Compound; Space group; Case; Functional; Remark; Formation energy [eV/atom]
Ge2Sb4Se3Te5; #8; -; DFT (LDA); doubtful: it includes the strain energy of another functional's geometry; -0.12
Ca3SrO4; #12; -; DFT-PBEsol; -; -2.98
Sn4S4Te3Se; #156; 2D sheet, 1 ML; PET-MAD-S 1.6+D3(BJ) (machine-learned potential); -; -0.26
Pb2Sn2Se3S; #139; -; DFT-PBE; doubtful: it includes the strain energy of another functional's geometry; -0.47
Pb4Te3Se; #221; -; LAK; -; -0.53
SnSi4C5; #8; -; DFT (r2SCAN); doubtful: it includes the strain energy of another functional's geometry; -0.09
Hg3Cd3S3TeSe2; #157; -; PET-OMAD-S+D3(BJ) (machine-learned potential); -; -0.34
In4AlP3Sb2; R3m; -; DFT (r2SCAN); doubtful: it includes the strain energy of another functional's geometry; -0.31
Cu2Pt; #12; -; DFT-PBEsol; doubtful: it includes the strain energy of another functional's geometry; -0.10
AlSe; C2/m; sheet, 1 layer; r2SCAN+D3(BJ); -; -0.69
In4CuAg; #97; -; DFT (LDA); -; -0.03
Hf3AlN; Cmcm; -; PET-OMAD-S (machine-learned potential); -; -1.04